According to DFT (r2SCAN), Au<sub>2</sub>GaAl<sub>6</sub> (Immm) has a wavelength of the reflectance dip of 720 nm and a reflectivity at the dip of 35 %.
According to DFT (r2SCAN), D019 ZrNi<sub>3</sub> (P6<sub>3</sub>/mmc) has a zirconium 4d occupation number per atom of 3.3, an occupied Zr 4d band centre relative to E<sub>F</sub> of -3.09 eV, a nickel 3d occupation number per atom of 8.8 and an occupied Ni 3d band centre relative to E<sub>F</sub> of -2.21 eV.